DFT results

Q: What does vdW-DF-C09 give for hexagonal LiSr2CuAs2 (P-6m2, #187) (remark: doubtful: it includes the strain energy of another functional's geometry)?
A: The E_f is -0.97 eV/atom.

Task: estimate the PBEsol result for BaV2P2 (I4/mmm).
Answer: elastic modulus C33 133.7 GPa, elastic modulus C44 64.34 GPa, isotropically averaged Drude plasma energy 3.318 eV, basal-plane Drude plasma energy ħω_p 3.723 eV, Drude ħω_p (c-axis component) 2.304 eV and direction-averaged ρλ 16.22 10⁻¹⁶ Ω m²

Task: estimate the r2SCAN result for tetragonal LiFe2SiP (I4mm, #107).
Answer: E_f -0.25 eV/atom

Q: What does PET-OMat-S+D3(BJ) (machine-learned potential) give for Ba2AuSb (Fm-3m) (+3% biaxial strain in the (001) plane)?
A: The strain-induced change in total energy is 13.31 meV atom⁻¹ and the mean in-plane stress σ_∥ (positive = tensile) is 2.022 GPa.

Task: estimate the PET-OMAD-S (machine-learned potential) result for tetragonal BaNiSn3 (I4mm, #107) (+2% (001) biaxial strain, out-of-plane dimension fixed).
Answer: strain-induced change in total energy 8.126 meV atom⁻¹ and mean in-plane stress σ_∥ (positive = tensile) 2.483 GPa

Task: estimate the LDA result for RuCu2Ag (F-43m).
Answer: net magnetic moment μ 0.27 μB per atom

Q: What does SCAN0 give for tetragonal K2NaAuO (P4/mmm, #123)?
A: The calculated band gap is 2.67 eV.

Task: estimate the HSE06 result for trigonal HfV2S4Se2 (P-3m1, #164) (fixed TiV2S4Se2 cell).
Answer: maximum local spin moment 1.317 Bohr magnetons